Calculated properties

With DFT (PBEsol), we obtain for a (100)-oriented surface of As2 Ga1 In4 P3 (space group Imm2) (6.2 Å film) an E_surf of 0.67 J/m². With r2SCAN meta-GGA, we obtain for Ba2PtAs2 (space group C2/m) an a-axis length of 12.17 angstrom, a b-axis length of 4.301 angstrom and a length of lattice vector c of 11.70 angstrom. Calculations on MgHg2SSe2 (space group Cmc21) with HSE06 hybrid DFT yield an atomic volume of 27.1 A^3/atom. Calculations on Ge_Pt in L12 CrPt3 (space group Pm-3m) (16.7% Ge) with DFT (PBEsol) yield an a-axis length of 3.873 angstrom, an average of the 12 shortest interatomic distances from the doping site of 2.738 angstrom and a lattice volume change on a per-atom basis of 0.845 %.